First-principles data

[r2SCAN ΔSCF] bixbyite scandium oxide, Mg_Sc, charge -1, on the Sc site with 6 O at 2.12 Å, atom: Sc with 6 O at 2.08 to 2.17 Å, 3.2 Å from the defect (remark: such values missed their lab check, which had only other elements): core-level Sc 2p binding-energy shift (relative to the same site in the perfect crystal) = -0.32 eV, core-level Sc 2p binding-energy shift (relative to the mean over Sc's sites in the perfect crystal) = -0.35 eV, initial-state part of the Sc 2p shift (relative to the same site in the perfect crystal) = -0.32 eV, final-state (screening) part of the Sc 2p shift (relative to the same site in the perfect crystal) = 0.00 eV